Calculated properties

r²SCAN run on TiFe48Sn15 (space group #42) finished: atomic volume = 14.1 A^3/atom
r²SCAN run on Ac2TlGe2 (space group #127) finished: density = 8.90 g/cm^3, formation energy with respect to competing phases = -47 meV per atom, cohesive energy = 4.13 eV atom⁻¹, N(EF) = 0.44 per eV per atom
HSE06+D3 run on Ge2As2Te5 (space group #164) finished: calculated lowest direct bandgap = 0.21 eV, calculated energy gap including spin-orbit interaction = 0.00 eV, density = 6.77 g/cm^3, formation energy with respect to competing phases = 14 meV per atom [measured: density = 6.3 g/cm³ (trigonal, X-ray density)]
HSE06 run on Sr5Si2N6 (space group C2/c) finished: calculated band gap Eg = 2.48 eV
r²SCAN run on NaCu7P16 (space group #1) finished: calculated band gap Eg = 0.81 eV
r²SCAN run on PbTi2O5 (space group Pmmn) finished: heat of formation = -2.80 eV atom⁻¹
r²SCAN run on Zr4BN3 (space group #221), neutral V(N) center finished: total magnetic moment change ΔM upon vacancy formation = 0.00 μ_B
HSE06 run on LuMoO4 (space group #15) finished: calculated lowest direct bandgap = 1.56 eV
r²SCAN run on wadeite-type K2TiSi3O9 finished: net magnetization = 0.00 μ_B/atom
r2SCAN+rVV10 run on K2NaGaAs2 (space group #72) finished: elongation of the Wulff shape = 1.05, degree of flatness of the equilibrium particle shape = 1.753, Wulff area fraction of the main facet family = 47 %, weighted surface energy γ̄ (Wulff shape) = 0.38 J/m², ΔEf (5 nm particle) = -0.558 eV atom⁻¹, ECS sphericity = 0.88
r²SCAN run on CoMo17N36 (space group #160) (remark: the magnetic order is undecided) finished: site magnetic moment (max.) = 2.28 μ_B, magnetization = 0.00 T, Fermi-level spin polarization magnitude = 0.00 %, magnetic energy difference ΔE = E_other − EFM (lowest-energy other order) = -4 meV per magnetic atom
r²SCAN run on BaMg2Zn3 (space group #63) finished: net magnetization = 0.00 μ_B/atom
r²SCAN run on antifluorite Mg2Si finished: net magnetization = 0.00 μ_B/atom
r²SCAN run on C14 ScFe2 finished: modulus of rigidity = 55 GPa, modulus of elasticity in tension = 142 GPa
r²SCAN run on Er4Pb2C (space group I4/mmm) finished: density = 10.21 g/cm^3, formation energy with respect to competing phases = -23 meV per atom, N(EF) = 0.07 per eV per atom
r2SCAN+rVV10 run on K2GeBr4Cl2 (space group #139) finished: heat of formation = -1.36 eV atom⁻¹